ordered GaSe<sub>0.5</sub>S<sub>0.5</sub> in Pmn2<sub>1</sub> by r2SCAN+rVV10 -> magnetic moment per atom 0.0 μB/atom
ordered In<sub>0.5</sub>Ga<sub>0.5</sub>N in C2 by r²SCAN -> magnetic moment per atom 0.0 μB/atom
Na<sub>2</sub>NbSe<sub>2</sub> in R3m by r2SCAN+rVV10 -> magnetic moment per atom 0.0 μB/atom
Pd<sub>9</sub>Au<sub>2</sub>Hg<sub>2</sub>InSb<sub>2</sub> in Amm2 by r²SCAN -> magnetic moment per atom 0.0 μB/atom
Ca<sub>9</sub>Ni<sub>8</sub>FeO<sub>18</sub> in C2/m by r2SCAN+U -> magnetic moment per atom 0.0 μB/atom
Ba<sub>2</sub>Sc<sub>4</sub>Pt<sub>3</sub>Sb<sub>4</sub>S<sub>2</sub> in P-4m2 by r²SCAN -> magnetic moment per atom 0.0 μB/atom
MgTi<sub>2</sub>O<sub>3</sub> in R-3m by r²SCAN -> magnetic moment per atom 0.0 μB/atom
monoclinic LuCuI4 in #7 by HSE -> magnetic moment per atom 0.0 μB/atom
KNa<sub>3</sub>B<sub>32</sub>P<sub>36</sub> in P-4m2 by r²SCAN -> magnetic moment per atom 0.0 μB/atom
bixbyite Al2O3 in Ia-3 by r²SCAN -> magnetic moment per atom 0.0 μB/atom
hafnium tungstate (HfW<sub>2</sub>O<sub>8</sub>) in P-3m1 by r2SCAN+U -> magnetic moment per atom 0.0 μB/atom
indium borate (InBO<sub>3</sub>) in P6<sub>3</sub>22 by HSE -> magnetic moment per atom 0.0 μB/atom
PdSbO<sub>4</sub> in P2<sub>1</sub>2<sub>1</sub>2 by r²SCAN -> magnetic moment per atom 0.0 μB/atom
Pb<sub>3</sub>ZrO<sub>8</sub> in C2/c by HSE -> magnetic moment per atom 0.0 μB/atom
KNa<sub>10</sub>Al<sub>11</sub>O<sub>22</sub> in Cm by r²SCAN -> magnetic moment per atom 0.0 μB/atom
Ca3Al2Ge3O12 in Ia-3d by GGA-PBEsol -> magnetic moment per atom 0.0 μB/atom
Sr<sub>2</sub>La<sub>4</sub>Cu<sub>4</sub>O<sub>13</sub> in Cmmm by r²SCAN -> magnetic moment per atom 0.0 μB/atom
MoTeO<sub>6</sub> in P2<sub>1</sub>/c by r²SCAN -> magnetic moment per atom 0.0 μB/atom
Ag<sub>4</sub>Ga<sub>3</sub>AlTe<sub>8</sub> in P-4 by r2SCAN+rVV10 -> magnetic moment per atom 0.0 μB/atom
CsZr<sub>6</sub>Nb<sub>6</sub>Ge<sub>12</sub>Sb<sub>8</sub>Te<sub>4</sub> in Fmmm by r2SCAN+rVV10 -> magnetic moment per atom 0.0 μB/atom
RuOsSi<sub>2</sub> in Fm-3m by r²SCAN -> magnetic moment per atom 0.0 μB/atom
MgSc<sub>2</sub>HfTe<sub>6</sub> in C2/m by r2SCAN+rVV10 -> magnetic moment per atom 0.0 μB/atom
orthorhombic TcB3O8 in #19 by r2SCANh -> magnetic moment per atom 0.0 μB/atom
silica (SiO<sub>2</sub>) in I4/m by r²SCAN -> magnetic moment per atom 0.0 μB/atom
ZnGa<sub>26</sub>N<sub>27</sub> in F-43m by r²SCAN -> magnetic moment per atom 0.0 μB/atom
Nb<sub>16</sub>InPbSi<sub>6</sub>C<sub>8</sub> in P-6 by GGA-PBEsol -> magnetic moment per atom 0.0 μB/atom
Tl2Sc4O7 in C2/m by r2SCAN+rVV10 -> magnetic moment per atom 0.0 μB/atom
SrIn2S4 in I422 by r2SCAN+rVV10 -> magnetic moment per atom 0.0 μB/atom
Ga<sub>11</sub>Al<sub>12</sub>Ge<sub>2</sub>As<sub>23</sub> in P3m1 by r2SCANh -> magnetic moment per atom 0.0 μB/atom
Li<sub>3</sub>Nb<sub>2</sub>WO<sub>6</sub> in P-1 by r²SCAN -> magnetic moment per atom 0.0 μB/atom
LiTiSiO4 in Pnma by HSE (remark: the magnetic order is undecided) -> magnetic moment per atom 0.0 μB/atom
CdIn<sub>6</sub>SnP<sub>8</sub> in F-43m by r2SCAN+rVV10 -> magnetic moment per atom 0.0 μB/atom